{"compound": "RaAuSeF", "space_group": "P4/nmm", "system": "-1.5% biaxial strain in the (110) plane, other dimensions held", "method": "HSE", "calculated Eg [eV]": 1.13}